Simulation summary

Within r²SCAN, orthorhombic Ag₂FeSiS₄ [Fmm2] is found to have an E_form of -0.50 eV/atom.

orthorhombic NiCuAl [Cmcm] (-1.2% biaxial strain in the (010) plane) was studied in GGA-PBEsol, where its V/N equals 11.5 Å3/atom.

Within r2SCAN+D3(BJ)-ATM, TaPt8 [I4/mmm] is found to have a V/N of 15.3 Å3/atom.

hexagonal TiIrGe [P6̄m2] was studied in SevenNet-l3i5 (machine-learned potential), where its V/N equals 15.5 Å3/atom.

SnGe2SSeTe [Cm] was studied in HSE06 (remark: doubtful: it relaxed to a cell whose proportions differ from the given one's by over 8%), where its theoretical energy gap equals 1.00 eV.

orthorhombic ZrNb₂Mo [Cmmm] was studied in GGA-PBEsol, where its N(E) within ~0.4 eV of EF equals 1.162 states/eV per atom and its ω_max(Γ) of the simulation cell equals 237.3 cm⁻¹.

orthorhombic Zr₂MnB₄ [Immm] was studied in GGA-PBEsol, where its N(E) within ~0.4 eV of EF equals 0.496 states/eV per atom, its spin polarization near the Fermi level equals 10.88 %, its GH equals 117.8 GPa, its aggregate Young's modulus Y (VRH) equals 292.7 GPa, its ω_max(Γ) of the simulation cell equals 919.5 cm⁻¹ and its maximum atom-resolved spin moment equals 1.975 μ_B.

Sr2MgZn [Cmmm] was studied in HSE06, where its N(E) within ~0.4 eV of EF equals 0.697 states/eV per atom.

Within r²SCAN, orthorhombic BeZn₂SSe₂ [Imm2] is found to have a V/N of 19.8 Å3/atom.

Cd4S2SeTe [I-4] was studied in HSE06, where its theoretical minimum direct band gap equals 1.638 eV.

chalcopyrite AgTlSe₂ was studied in PET-MAD-S 1.6 (machine-learned potential), where its minimum optical phonon frequency ω_min at the Γ point (imaginary modes negative) equals 21.84 cm⁻¹.

Within GGA-PBEsol, LaCuAgGe2 [I-4m2] is found to have a bulk modulus of 100 GPa.

monoclinic SrAl₄O₇ [C2/c] (-1% biaxial strain in the (001) plane) was studied in GGA-PBEsol, where its minimum optical phonon frequency ω_min at the Γ point (imaginary modes negative) equals 92.53 cm⁻¹, its one-third of the trace of the high-frequency dielectric tensor equals 2.849 and its direction-averaged n(0) equals 1.688. When unstrained SrAl4O7 (C2/c) is measured, the refractive index is 1.623 (at 589 nm, middle principal value).

orthorhombic V₆B₃C [Amm2] was studied in r2SCAN+SOC, where its V/N equals 9.6 Å3/atom.

Within RPA@r2SCAN, cubic Ru₃PdAl₄ [Im3̄m] is found to have an E_form of -0.76 eV/atom.

Within HSE06, orthorhombic Fe₂InB₂ [Cmmm] (remark: not the ground state) is found to have a V/N of 10.6 Å3/atom.

tetragonal RuRh₃Sn₈ [P422] was studied in TM, where its theoretical energy gap equals 0.00 eV.

tetragonal VPt₂ [I4/mmm] was studied in HSE06 (remark: without LO-TO splitting), where its maximum zone-center phonon frequency (no LO-TO splitting) equals 196 cm⁻¹.

monoclinic AgBrCl [P2₁/m] was studied in rVV10, where its V/N equals 26.3 Å3/atom.

Within HSE06, tetragonal Sr₂FeO₂F₂ [I4/mmm] (-3.6% uniaxial strain along [110], other dimensions held) is found to have a minimum optical phonon frequency ω_min at the Γ point (imaginary modes negative) of 122.4 cm⁻¹.

trigonal ordered Sr₀.₅Ca₀.₅AuGa [P3̄m1] (+1.5% uniaxial strain along [1-100], other dimensions held) was studied in AM05, where its N(E) within ~0.2 eV of EF equals 0.553 states/eV per atom.

Within AM05+SOC, tetragonal Mg₄HfAg [P4/mmm] is found to have a N(E) within ~0.2 eV of EF of 0.562 states/eV per atom.

tetragonal Ti₂ZnPb [P4/mmm] was studied in r²SCAN, where its E_form equals -0.13 eV/atom.

tetragonal SrZn₂GaGe [I4mm] was studied in HISS, where its V/N equals 20.2 Å3/atom.